Simulation summary

- Sn on Ga's site with added F near the interface of amorphous HfO2 on amorphous InGaZnO4, 1.1 Å into the amorphous InGaZnO4 from interface 1: DFT (r2SCAN) (remark: one site in one model; a lower state of another sort isn't counted; includes a wider rearrangement of the stack; not checked against measurements) passivation reaction energy (negative if exothermic) exchanging atoms with F2 molecules (Fermi level at mid-gap of amorphous InGaZnO4) -2.04 eV, passivation reaction energy (negative if exothermic) from HF, releasing 1/2 H2 (Fermi level at mid-gap of amorphous InGaZnO4) 0.78 eV
- near-interface O vacancy complexed with 2 F atoms at a-SiO2/β-Ga2O3(-201), 1.0 Å into β-Ga2O3 from interface 1: DFT (r2SCAN) (remark: one site in one model; not checked against measurements) passivation reaction energy (negative if exothermic) exchanging atoms with F2 molecules (Fermi level at mid-gap of β-Ga2O3) -8.15 eV, passivation reaction energy (negative if exothermic) from 2 HF, releasing H2 (Fermi level at mid-gap of β-Ga2O3) -2.52 eV
- oxygen vacancy with 2 incorporated fluorine atoms near the interface of amorphous Al2O3 on amorphous SiO2, at a depth of 1.7 Å in amorphous SiO2 from interface 1: HISS (remark: one site in one model; includes a wider rearrangement of the stack; not checked against measurements) passivation reaction energy (negative if exothermic) exchanging atoms with F2 molecules (Fermi level at mid-gap of amorphous Al2O3) -9.47 eV, passivation reaction energy (negative if exothermic) from 2 HF, releasing H2 (Fermi level at mid-gap of amorphous Al2O3) -3.39 eV
- As vacancy carrying 2 added F near the interface of an Al2O3 layer on As-terminated GaAs(001), 0.7 Å into the GaAs from its upper (001) interface with Al2O3, arsenic-terminated (interface 1): HISS (remark: one site in one model; includes a wider rearrangement of the stack; the defect moves or rebonds away from this site; not checked against measurements) passivation reaction energy (negative if exothermic) exchanging atoms with F2 molecules (Fermi level at mid-gap of GaAs) -10.97 eV, passivation reaction energy (negative if exothermic) from 2 HF, releasing H2 (Fermi level at mid-gap of GaAs) -4.89 eV
- V_O–2F complex near the a-HfO2/a-SiO2 interface in model 2, at a depth of 0.3 Å in amorphous HfO2 from interface 1: HISS (remark: one site in one model; a lower structure may be missing; not checked against measurements) passivation reaction energy (negative if exothermic) exchanging atoms with F2 molecules (Fermi level at mid-gap of amorphous HfO2) -8.21 eV, passivation reaction energy (negative if exothermic) from 2 HF, releasing H2 (Fermi level at mid-gap of amorphous HfO2) -2.13 eV